{"formula": "IrRhGe₄", "sg": "I4₁/amd, No. 141", "case": "(110) facet, 4.2 Å thin film", "xc": "r2SCAN meta-GGA", "γ_surf [J m⁻²]": 1.01}
{"formula": "HfZr4C5", "sg": "I4/mmm", "case": "(110) surface, 7.0 Å film", "xc": "PET-OMat-S (machine-learned potential)", "γ_surf [J m⁻²]": 1.61}